| compound | symmetry | functional | result |
|---|---|---|---|
| C6H13Cl2CoN5O4 | P-1 | r2SCAN+rVV10 shifted to the HSE06 gap | refractive index at 589 nm in a direction 5° from the a axis 1.61; 589 nm refractive index for polarization 26° off the c-axis 1.78; refractive index at 589 nm in a direction 50° from the b axis 1.90 |
| Sr2LaCu3O6 | P4/mmm | r2SCAN shifted to the HSE06 gap | ordinary refractive index at 589 nm 2.46; c-axis refractive index at 589 nm 2.07 |